compound & symmetry & system & theory & remark & result \\
\hline
glassy GeS2 & - & one Xe atom, lowest-energy solute site in one amorphous cell, centred 2.87 Å from the nearest atom of the solute-free host, minimum solute–host separation r(Xe–S) = 3.55 Å & r2SCAN on r2SCAN+rVV10 geometries & not checked against measurements; a learned potential made the glass & solution energy (relative to the free gas, negative if bound) 0.35 eV \\
hafnium mononitride & Fm-3m & P at a vacancy trap on the Hf sublattice, P neighboring 1 N, incl. Hf vacancy formation, μ_P from PH3 with H2 as product, μ_Hf from pure Hf & RPBE on rescaled r2SCAN geometries & not checked against measurements & solution energy E_sol excluding zero-point energy 4.89 eV; solution energy including r2SCAN zero-point energy 4.73 eV \\
niobium disilicide & P6_222 & point defect Cd_Nb & optB86b-vdW on r2SCAN geometries & not checked against measurements & Cd impurity formation energy, referenced to bulk Cd and bulk Nb 4.22 eV \\
interstitial Mo in amorphous La2Si2O7 & - & charge state +3, EF at midgap, averaged over the lowest-energy site of each cell & HSE06 on r2SCAN geometries & not checked against measurements; a learned potential made the glass & solution energy with a gas-phase Mo atom as reference -5.03 eV \\
pentatitanium trisilicide & P6_3/mcm & B at a vacancy trap on the Si sublattice, B neighboring 9 Ti, incl. Si vacancy formation, μ_B from B2H6 with H2 as product, μ_Si from pure Si & RPBE on rescaled r2SCAN geometries & not checked against measurements & solution energy E_sol excluding zero-point energy 1.35 eV; solution energy including r2SCAN zero-point energy 0.99 eV \\
TiAl3 & I4/mmm & Os on Ti's site, rich limits set by the pure elements or spontaneous vacancies, ignoring other compounds & RPBE on r2SCAN geometries & not checked against measurements & solution energy of Os under Ti-rich conditions, relative to bulk Os 0.59 eV; solution energy of Os under Al-rich conditions, relative to bulk Os -0.96 eV \\
interstitial Ge in amorphous Ni50Zr50 & - & initially placed in the largest voids and relaxed, averaged over sites & RPBE on r2SCAN geometries & not checked against measurements; a learned potential made the glass & solution energy referenced to bulk Ge -0.76 eV \\
Ta2AlC & P6_3/mmc & B at a vacancy trap on the Al sublattice, B coordination: 4 Al + 6 Ta, vacancy E_f included, reference states: α-B (rhombohedral) and pure Al & r2SCAN+rVV10 on rescaled r2SCAN geometries & not checked against measurements & solution energy E_sol excluding zero-point energy 2.57 eV \\
ScAl & Pm-3m & point defect K_Sc, rich limits from the elemental reference phases or the onset of spontaneous vacancy formation, neglecting secondary compound phases & optB86b-vdW on r2SCAN geometries & not checked against measurements; may not be converged with the cell's size & solution energy of K under Sc-rich conditions, relative to bulk K 2.82 eV; solution energy of K under Al-rich conditions, relative to bulk K 1.87 eV \\
PtAl2 & Fm-3m & Zn on Pt's site, rich limits set by the pure elements or spontaneous vacancies, ignoring other compounds & r2SCAN & not checked against measurements & solution energy of Zn under Pt-rich conditions, relative to bulk Zn 2.59 eV; solution energy of Zn under Al-rich conditions, relative to bulk Zn -0.31 eV \\
excess Ti atom dissolved in porous OSG (SiCOH) at two methyl groups per three Si & - & charge 0 e, most stable site in each amorphous cell, cell-averaged & r2SCAN & not checked against measurements; the glass is a bond-switching model & solution energy referenced to bulk Ti 2.00 eV; solution energy with a gas-phase Ti atom as reference -2.65 eV \\
niobium trialuminide & I4/mmm & point defect Be_Nb, rich limits from the elemental reference phases or the onset of spontaneous vacancy formation, neglecting secondary compound phases & optB86b-vdW on r2SCAN geometries & not checked against measurements & solution energy of Be under Nb-rich conditions, relative to bulk Be 3.55 eV; solution energy of Be under Al-rich conditions, relative to bulk Be 1.88 eV \\